{"formula": "molybdenum (Mo)", "sg": "Im-3m, #229", "case": "foreign Ge atom on the (110) crystal face, substitutional Ge on a step-edge Mo site of unreconstructed vicinal (5 4 -1), 11.5 Å wide terraces, one Ge every 8.1 Å along the [1-11] step direction", "xc": "DFT (PBEsol)", "remark": "converged only to about 0.04 eV", "change in the work function from the clean surface's [eV]": -0.01}
{"formula": "wolfram (W)", "sg": "Im-3m, #229", "case": "atomic Cl_ads on the (110) face, unreconstructed vicinal (5 4 -1) surface, steps along [1-11], terrace width 11.6 Å, one Cl per 8.2 Å of step length, Cl at a mid-terrace site coordinated to 3 terrace W", "xc": "DFT (PBEsol)", "remark": "converged only to about 0.04 eV", "change in the work function from the clean surface's [eV]": -0.14}
{"formula": "ruthenium monoaluminide (RuAl)", "sg": "Pm-3m, #221", "case": "atomic H_ads on the (110) face, H adsorbed at the step of unreconstructed (5 4 -1) (step line along [1-11], 10.9 Å terraces), one per 10.3 Å of step, bonded to 1 Ru of the step foot and 1 Ru of the step edge", "xc": "DFT (PBEsol)", "remark": "converged only to about 0.04 eV", "change in the work function from the clean surface's [eV]": -0.01}
{"formula": "iridium (Ir)", "sg": "Fm-3m, #225", "case": "foreign Al atom on the (111) crystal face, surface: vicinal (332) (unreconstructed), step: B (close-packed, triangular microfacet), terrace width: 12.5 Å, coverage: 1 Al/8.1 Å of step, configuration: step-attached adatom", "xc": "DFT (PBEsol)", "remark": "converged only to about 0.04 eV", "change in the work function from the clean surface's [eV]": -0.19}